First-principles data

| formula | space group | system | theory | result |
|---|---|---|---|---|
| Cd2Be2S3Se | No. 25 | - | GGA-PBEsol | lowest ω_opt(Γ) (< 0 if imaginary) 49.04 cm⁻¹; one-third of the trace of the high-frequency dielectric tensor 6.249; directionally averaged long-wavelength refractive index 2.500 |
| wurtzite BeTe | P63mc | at 4 GPa | GGA-PBEsol | lowest ω_opt(Γ) (< 0 if imaginary) 63.05 cm⁻¹; mean phonon thermal conductivity κph at a temperature of 300 K 77.48 W/(m·K); κ_lat ⊥ c at room temperature 79.06 W/(m·K); c-axis κ_lat at room temperature 74.33 W/(m·K); mean phonon thermal conductivity κph at room temperature, excluding phonon-isotope scattering 130.2 W/(m·K) |